Simulation summary

* largely disordered NiZr/amorphous Al2O3 gate stack, interfacial oxygen 7 nm⁻²: DFT (r2SCAN) (remark: a learned potential made the glass) Φm of the separated electrode 3.715 eV
* crystalline Ti3WN4/amorphous Al2O3 gate stack, interfacial oxygen 7 nm⁻²: DFT (r2SCAN) (remark: a learned potential made the glass) Φm of the separated electrode 5.896 eV
* crystalline PtRu/amorphous Al2O3 gate stack, interfacial oxygen 2 nm⁻²: DFT (r2SCAN) (remark: a learned potential made the glass) Φm of the separated electrode 5.680 eV, unrelaxed Wad 1.415 J m-2
* largely disordered La/amorphous Al2O3 gate stack, interfacial oxygen 4.5 nm⁻²: DFT (r2SCAN) (remark: a learned potential made the glass) Φm of the separated electrode 2.800 eV
* Y3Pt/amorphous HfO2 gate stack: DFT (r2SCAN) (remark: a learned potential made the glass) Φm of the separated electrode 3.042 eV
* Mn3Al on amorphous ZrO2: DFT (r2SCAN) (remark: a learned potential made the glass) Φm of the separated electrode 4.134 eV, unrelaxed Wad 2.570 J m-2
* crystalline Hf3ZrC4/amorphous Al2O3 gate stack, interfacial oxygen 7 nm⁻²: DFT (r2SCAN) (remark: a learned potential made the glass) Φm of the separated electrode 4.685 eV
* crystalline Ti3HfN4/amorphous ZrO2 gate stack, interfacial oxygen 7 nm⁻²: DFT (r2SCAN) (remark: a learned potential made the glass) Φm of the separated electrode 6.157 eV
* largely disordered CdLu on amorphous ZrO2 with 2 O/nm² between them: DFT (r2SCAN) (remark: a learned potential made the glass) Φm of the separated electrode 3.250 eV, unrelaxed Wad 4.804 J m-2
* Os3Be on amorphous Al2O3: DFT (r2SCAN) (remark: a learned potential made the glass) Φm of the separated electrode 4.427 eV, unrelaxed Wad 2.462 J m-2
* crystalline TaN on amorphous HfO2 with 4.5 O/nm² between them: DFT (r2SCAN) (remark: a learned potential made the glass) Φm of the separated electrode 6.419 eV
* RhW/amorphous HfO2 gate stack: DFT (r2SCAN) (remark: a learned potential made the glass) Φm of the separated electrode 4.473 eV, unrelaxed Wad 2.470 J m-2